Computed values

clean (010) facet of β-Ga$_{2}$O$_{3}$, top Ga atom (originally bonded to 3 O) carrying 1 acnac (the surface has 1 H on its O atoms; acnac = 4-iminopent-2-en-2-olate), surface unit cell of 1.37 nm² by r²SCAN+rVV10 (remark: the surface is metastable, as it has a lower form) => total ligand charge from Bader analysis -0.50 e, outward movement of the Ga atom 0.38 angstrom, number of bonds still linking the Ga atom to the surface 2